DFT results

| Formula | Symmetry | Case | Method | Remark | Result |
|---|---|---|---|---|---|
| zinc-blende GeSi | - | C_Si–V_Si, an ordered alloy, net spin 0 μB at charge 0 and 1 μB at charge -1 | DFT (r2SCAN) | the same atoms are lower as another defect; the spin is unsure; other motions may carry the capture; the carrier changes its orbital on the way; such barriers missed their lab check, and real ones can be far lower | Marcus capture barrier (hole capture at charge -1) 0.07 eV |
| monoclinic HfO2 | P21/c | Pd on Hf's site, net spin 1 μB at charge -1 and 0 μB at charge -2, in a metastable form at charge -1 | DFT (r2SCAN) | a lower electronic state was found; the carrier changes its orbital on the way; the host also self-traps holes; such barriers missed their lab check, and real ones can be far lower | Marcus capture barrier (hole capture at charge -2) 0.01 eV |
| C | Fd-3m | Cu_C, net spin 2 μB at charge +1 and 3 μB at charge 0 | HISS | the spin is unsure; such barriers missed their lab check, and real ones can be far lower | Marcus capture barrier (hole capture at charge 0) 0.83 eV |
| monoclinic ZrO2 | P21/c | vacancy of Zr, net spin 0 μB at charge -2 and 1 μB at charge -3, in a metastable form at charge -3 | HISS | one charge is never the lowest (negative U); a lower electronic state was found; the carrier changes its orbital on the way; one vibration describes it poorly; from an extrapolated curve; such barriers missed their lab check, and real ones can be far lower | Marcus capture barrier (electron capture at charge -2) 0.08 eV |
| MgO | Fm-3m | P on O's site, net spin 0 μB at charge +5 and 1 μB at charge +4 | HISS | it has rearranged away from the named sites; one charge is never the lowest (negative U); an unsure charge correction; the carrier changes its orbital on the way; one vibration describes it poorly; such barriers missed their lab check, and real ones can be far lower | Marcus capture barrier (electron capture at charge +5) 0.41 eV; classical capture barrier from the configuration-coordinate curves (hole capture at charge +4) 0.16 eV; Marcus capture barrier (hole capture at charge +4) 0.00 eV |
| 4H-CSi | P63mc | Cu_Si, on the hexagonal site of Si, net spin 2 μB at charge -1 and 1 μB at charge -2 | DFT (r2SCAN) | such barriers missed their lab check, and real ones can be far lower | Marcus capture barrier (electron capture at charge -1) 0.52 eV; Marcus capture barrier (hole capture at charge -2) 1.93 eV |
| alpha-Al2O3 | R-3c | interstitial H, net spin 0 μB at charge +1 and 1 μB at charge 0 | DFT (r2SCAN) | one charge is never the lowest (negative U); other motions may carry the capture; one vibration describes it poorly; from an extrapolated curve; such barriers missed their lab check, and real ones can be far lower | Marcus capture barrier (hole capture at charge 0) 0.06 eV |
| Si | - | Ti_i, net spin 2 μB at charge +2 and 3 μB at charge +1 | HISS | this level is far from its measurements; such barriers missed their lab check, and real ones can be far lower | Marcus capture barrier (hole capture at charge +1) 0.27 eV |